Computed values

Q: What does PBEsol give for hexagonal Laves phase SmOs2(10-10) surface (4.6 Å film)?
A: The density of states within about 0.2 eV of the Fermi level is 4.367 states/eV per atom, the spin polarisation near the Fermi level is 73.10 % and the largest spin moment on one atom is 5.574 μB.

Task: estimate the rVV10 result for ordered Pb2Sn0.5Ge0.5Br6 (C2/m).
Answer: mean electron effective mass 0.44 m_e

Q: What does r²SCAN give for Y_Ba (9-fold site) in Ba5V5O14 (P-3m1) (1 in 5) (remark: doubtful)?
A: The substitution energy is 0.57 eV.

Q: What does optB88-vdW give for Ba_Ca (next to 6 Au and 2 Pd) in Ca6PdAu5 (C2/m) (1 in 18)?
A: The density of states within about 0.4 eV of the Fermi level is 0.571 states/eV per atom.

Task: estimate the HISS result for the (010) surface of Pd4Cu3In2 (C2/m) (8.1 Å film).
Answer: theoretical band gap 0.00 eV

Q: What does r²SCAN give for Co_Mn in La2MnAuN (P4/mmm) (16.7% Co) (remark: doubtful)?
A: The density of states within about 0.4 eV of the Fermi level is 0.663 states/eV per atom, the spin polarisation near the Fermi level is -2.85 %, the net spin moment of the cell is 15.58 μB and the largest spin moment on one atom is 3.364 μB.

Task: estimate the HSE06 result for Zr3Fe(100) surface (Cmcm) (6.5 Å film) (remark: doubtful: the cells may be in different spin or electronic states, so their differences needn't come from the stated change).
Answer: work function 3.27 eV

Task: estimate the MS-PBEl result for Cl substituting for Te (site 2 of 2) in Ta2MoSe4Te2 (P3m1) (1 in 8) (remark: doubtful: the cells may differ in a second way, such as a distortion that only some of them made, so their differences needn't come from the stated change).
Answer: density of states within about 0.4 eV of the Fermi level 0.526 states/eV per atom

Task: estimate the LDA result for As substituting for Se (next to 3 Pt) in HfPtS2Se2 (P3m1) (1 in 8) (remark: doubtful: it includes the strain energy of another functional's geometry).
Answer: substitution energy 0.91 eV

Task: estimate the r²SCAN+rVV10 result for Ni_Pt in ScHfPt (Pnma) (1 in 8).
Answer: density of states within about 0.4 eV of the Fermi level 0.634 states/eV per atom

Q: What does LDA give for Ca3STe2(10-10) surface (P63/mmc) (11.0 Å film) (remark: doubtful: the cells may differ in a second way, such as a distortion that only some of them made, so their differences needn't come from the stated change)?
A: The electron affinity is 3.91 eV.

Q: What does optB86b-vdW give for neutral Pb_Bi in PbBi2S4 (R-3m) (28-atom cell, from the pure elements) (remark: doubtful: it includes the strain energy of another functional's geometry)?
A: The formation energy is 0.44 eV.